r2SCAN meta-GGA gives GaPOS3 in P1 a hole effective mass at 9° from [01−1] of 1.2 m_e, a hole effective mass at 16° from [111] of 1.8 m_e and a m_h at 19° to [100] of 4.1 m_e.